We ran HSE06 on BCNi4 (I422) (remark: doubtful) and found that its E_mix (ref. Ni2B and Ni2C, both I4/mcm) is 14.31 meV per atom.